DFT results

hybrid DFT (HSE06) gives Cs$_2$LiInCl$_6$ (space group P$\bar{3}$m1, no. 164) (+1.5% uniaxial strain along [1-100], other dimensions held) a mean distance to the nearest neighbour of 2.770 Å, a shortest distance from Cl to its first shell of neighbours of 2.523 Å and a longest distance from Cl to its first shell of neighbours of 2.595 Å.
DFT (r2SCAN) predicts that B$_2$NP (space group Pmc2$_1$, no. 26) (-3.6% biaxial strain in the (100) plane, other dimensions held) has a mean distance to the nearest neighbour of 1.662 Å, a shortest distance from B to its first shell of neighbours of 1.560 Å and a longest distance from B to its first shell of neighbours of 1.658 Å.
DFT (r2SCAN) predicts that CdSbP (space group I2$_1$2$_1$2$_1$, no. 24) (on the lattice of CdAsP) has a mean distance to the nearest neighbour of 2.523 Å and a mean distance from the Sb site to its 2 nearest neighbours of 2.515 Å.
DFT (r2SCAN) predicts that Sn2PbSi5 (space group P-42m) (-2.25% uniaxial strain along [001], other dimensions held) has a mean distance to the nearest neighbour of 2.467 Å, a shortest distance from Sn to its first shell of neighbours of 2.576 Å and a longest distance from Sn to its first shell of neighbours of 2.576 Å.
hybrid DFT (HSE06) gives RbPBr6 (space group C2/m) (+3% biaxial strain in the (001) plane, other dimensions held) a mean distance to the nearest neighbour of 2.516 Å, a shortest distance from Br to its first shell of neighbours of 2.332 Å and a longest distance from Br to its first shell of neighbours of 2.359 Å.
DFT (r2SCAN) predicts that epsilon-Ag$_3$Sn (space group Pmmn, no. 59) (+2% biaxial strain in the (001) plane, other dimensions held) has a mean distance to the nearest neighbour of 2.975 Å, a shortest distance from Ag to its first shell of neighbours of 2.972 Å and a longest distance from Ag to its first shell of neighbours of 3.072 Å.
DFT (r2SCAN) gives ordered Zn$_{0.75}$Cd$_{0.25}$ (space group R$\bar{3}$m, no. 166) (on the lattice of Zn3In) a mean distance to the nearest neighbour of 2.713 Å and a mean distance from the Cd site to its 12 nearest neighbours of 3.001 Å.
hybrid DFT (HSE06) predicts that TiRhAs (space group F$\bar{4}$3m, no. 216) (+2% uniaxial strain along [111], other dimensions held) has a mean distance to the nearest neighbour of 2.532 Å, a shortest distance from Ti to its first shell of neighbours of 2.530 Å and a longest distance from Ti to its first shell of neighbours of 2.564 Å.
DFT (r2SCAN) predicts that ZnAg2GeS4 (space group Pc) (in the unit cell of Ag2ZnSiS4) has a mean distance to the nearest neighbour of 2.296 Å and a mean distance from the Ge site to its 4 nearest neighbours of 2.217 Å.
hybrid DFT (HSE06) predicts that Rb$_2$AuBi (space group Cmcm, no. 63) (on the lattice of Rb2AgBi) has a mean distance to the nearest neighbour of 3.276 Å and a mean distance from the Au site to its 2 nearest neighbours of 2.760 Å.
DFT (r2SCAN) gives Pd$_2$Cu$_2$InSn (space group I4mm, no. 107) (+1.6% biaxial strain in the (110) plane, other dimensions held) a mean distance to the nearest neighbour of 2.666 Å, a shortest distance from Pd to its first shell of neighbours of 2.625 Å and a longest distance from Pd to its first shell of neighbours of 2.899 Å.
DFT (r2SCAN) gives In$_3$Ga$_2$B$_2$As$_7$ (space group R3m, no. 160) (on the lattice of In3Ga2B2P7) a mean distance to the nearest neighbour of 2.259 Å and a mean distance from the As site to its first shell of neighbours of 2.333 Å.
DFT (r2SCAN) predicts that YbPd2Si2 (space group I4/mmm) (on the lattice of YbNi2Si2) has a mean distance to the nearest neighbour of 2.405 Å and a mean distance from the Pd site to its 4 nearest neighbours of 2.353 Å.
DFT (PBEsol) gives PbSi$_3$CGe$_3$ (space group Amm2, no. 38) (on the lattice of SnSi3CGe3) a mean distance to the nearest neighbour of 2.234 Å and a mean distance from the Pb site to its 4 nearest neighbours of 2.715 Å.
r2SCAN+D3(BJ) predicts that ordered In$_{0.75}$Ga$_{0.25}$Se$_{0.75}$S$_{0.25}$ (space group R3m, no. 160) (+1.5% shear strain between [1-100] and [0001]) has a mean distance to the nearest neighbour of 2.568 Å, a shortest distance from Ga to its first shell of neighbours of 2.509 Å and a longest distance from Ga to its first shell of neighbours of 2.613 Å.
DFT (r2SCAN) gives CdCo$_2$P$_2$ (space group I4/mmm, no. 139) (+1.5% biaxial strain in the (100) plane, other dimensions held) a mean distance to the nearest neighbour of 2.376 Å, a shortest distance from P to its first shell of neighbours of 2.233 Å and a longest distance from P to its first shell of neighbours of 2.269 Å.
DFT (r2SCAN) predicts that InAl$_2$P$_2$Bi (space group I$\bar{4}$m2, no. 119) (on the lattice of InAl2P2Sb) has a mean distance to the nearest neighbour of 2.471 Å and a mean distance from the Bi site to its 4 nearest neighbours of 2.653 Å.
DFT (r2SCAN) gives MnOsAl (space group P4/nmm) (+2% uniaxial strain along [100], other dimensions held) a mean distance to the nearest neighbour of 2.513 Å, a shortest distance from Al to its first shell of neighbours of 2.511 Å and a longest distance from Al to its first shell of neighbours of 2.890 Å.
DFT (r2SCAN) predicts that MgScAgNi (space group F$\bar{4}$3m, no. 216) (on the lattice of MgScPdNi) has a mean distance to the nearest neighbour of 2.739 Å and a mean distance from the Ag site to its 8 nearest neighbours of 2.739 Å.
DFT (r2SCAN) predicts that TiP (space group Fm$\bar{3}$m, no. 225) (on the lattice of AlP) has a mean distance to the nearest neighbour of 2.524 Å and a mean distance from the Ti site to its 6 nearest neighbours of 2.524 Å.
HSE06+D3 gives CaAl2S4 (space group R-3m) (+1.5% shear strain between [1-100] and [0001]) a mean distance to the nearest neighbour of 2.287 Å, a shortest distance from S to its first shell of neighbours of 2.145 Å and a longest distance from S to its first shell of neighbours of 2.357 Å.
DFT (r2SCAN) predicts that Mo5Ru3 (space group Cmmm) (on the lattice of Ta5Ru3) has a mean distance to the nearest neighbour of 2.652 Å and a mean distance from the Mo site to its 8 nearest neighbours of 2.755 Å.
DFT (r2SCAN) gives 8H-SiC (space group P63mc) (+3% uniaxial strain along [1-100], other dimensions held) a mean distance to the nearest neighbour of 1.895 Å, a shortest distance from Si to its first shell of neighbours of 1.893 Å and a longest distance from Si to its first shell of neighbours of 1.925 Å.
DFT (r2SCAN) gives SrPd2As2 (space group I4/mmm) (on the lattice of SrCo2As2) a mean distance to the nearest neighbour of 2.634 Å and a mean distance from the Pd site to its 4 nearest neighbours of 2.515 Å.
DFT (PBEsol) predicts that YIn$_2$ScO$_6$ (space group P1, no. 1) (on the lattice of La2YScO6) has a mean distance to the nearest neighbour of 2.207 Å and a mean distance from the In site to its 6 nearest neighbours of 2.331 Å.
hybrid DFT (HSE06) gives ordered In$_{0.75}$Al$_{0.25}$As (space group P3m1, no. 156) (+1.5% biaxial strain in the (0001) plane, other dimensions held) a mean distance to the nearest neighbour of 2.595 Å, a shortest distance from As to its first shell of neighbours of 2.479 Å and a longest distance from As to its first shell of neighbours of 2.672 Å.
DFT (r2SCAN) predicts that CoAgSn4 (space group P4/mmm) (on the lattice of CoCuSn4) has a mean distance to the nearest neighbour of 2.675 Å and a mean distance from the Ag site to its 8 nearest neighbours of 2.779 Å.
DFT (r2SCAN) predicts that Cu2HgZrSe2Te2 (space group Fmm2) (+2% biaxial strain in the (100) plane, other dimensions held) has a mean distance to the nearest neighbour of 2.564 Å, a shortest distance from Se to its first shell of neighbours of 2.463 Å and a longest distance from Se to its first shell of neighbours of 2.802 Å.
HSE06+D3 gives HgPSeS$_2$ (space group C2/m, no. 12) (on the lattice of ZnPSeS2) a mean distance to the nearest neighbour of 2.163 Å and a mean distance from the Hg site to its 6 nearest neighbours of 2.733 Å.
DFT (r2SCAN) gives CaN2 (space group I4/mmm) (on the lattice of SrN2) a mean distance to the nearest neighbour of 1.672 Å and a mean distance from the Ca site to its 10 nearest neighbours of 2.713 Å.
DFT (r2SCAN) gives NbCoMo$_4$ (space group Cmm2, no. 35) (on the lattice of NbWMo4) a mean distance to the nearest neighbour of 2.696 Å and a mean distance from the Co site to its 8 nearest neighbours of 2.700 Å.
DFT (r2SCAN) predicts that Nb$_2$MoCo (space group P4/mmm, no. 123) (+3.6% uniaxial strain along [001], other dimensions held) has a mean distance to the nearest neighbour of 2.760 Å, a shortest distance from Mo to its first shell of neighbours of 2.775 Å and a longest distance from Mo to its first shell of neighbours of 3.196 Å.